Formula  Space group  System  Method  Remark  ω_max(Γ) [cm-1]
Zn2In2O5  P63/mmc  -  SevenNet-0 (machine-learned potential)  without LO-TO splitting  642
ordered SnS0.5Te0.5  P4/mmm  at p = 1 GPa  MACE-MPA-0 (machine-learned potential)  without LO-TO splitting  118
NaSb  P4/mmm  biaxially strained by +2% in the (001) plane, cell otherwise fixed  PET-OMat-S (machine-learned potential)  without LO-TO splitting  160
AlRhCu2  P4/mmm  -  DFT (PBE)  without LO-TO splitting  288
CsRbPdIBr5  Imm2  -  SevenNet-0 (machine-learned potential)  without LO-TO splitting  196
W2CoPt  Pmm2  -  SevenNet-l3i5 (machine-learned potential)  without LO-TO splitting  205
NaZnHCl2  Pmmm  -  DFT (PBE)  without LO-TO splitting  1514
MoSiC2  P63mc  +2% biaxial strain in the (0001) plane  DFT (PBE)  without LO-TO splitting  721
Pt2GeSi  Pmc21  -  DFT (PBEsol)  without LO-TO splitting  383
Sb2Se2Te  R-3m  biaxially strained by +2% in the (0001) plane, cell otherwise fixed  PET-MAD-S 1.6+D3(BJ) (machine-learned potential)  without LO-TO splitting  197
InGaS2  R3m  -  SevenNet-l3i5+D3(BJ) (machine-learned potential)  without LO-TO splitting  312
RbBC7  Amm2  -  PET-OMAD-S (machine-learned potential)  without LO-TO splitting  1475
ordered Cd0.5Hg0.5S0.5Te0.5  P3m1  +1% [0001] uniaxial strain, lateral dimensions fixed  PBE+D3(BJ)  without LO-TO splitting  249
BeTeO4  I-4  shear strain of +1.8% between the [100] and [001] directions  DFT (PBEsol)  without LO-TO splitting  810
ordered Si2.5Ge0.5C2  P3m1  -  PET-OMAD-S (machine-learned potential)  without LO-TO splitting  872
Sc2Se2Te  -  two-dimensional structure, biaxially strained in plane by +2.4%  DFT (PBEsol)  without LO-TO splitting  260
BiPS4  I-4  using the InPS4 cell parameters  DFT-LDA  without LO-TO splitting  539
HfTaWN3  Imm2  -  SevenNet-0 (machine-learned potential)  doubtful: it relaxed to a cell whose proportions differ from the given one's by over 8%; without LO-TO splitting  560
wurtzite BeS  -  -  DFT (PBEsol)  without LO-TO splitting  611
Ba2RuTaO6  Fm-3m  -  SevenNet-0 (machine-learned potential)  without LO-TO splitting  730
InBiF4  Cmmm  -  RPBE  without LO-TO splitting  401
Ga2PAs  P3m1  -  PBE+D3  without LO-TO splitting  354
HoAs  Fm-3m  -  MACE-MPA-0 (machine-learned potential)  without LO-TO splitting  156
ordered Hf0.4Zr0.6N  R-3m  -  DFT (PBE)  without LO-TO splitting  507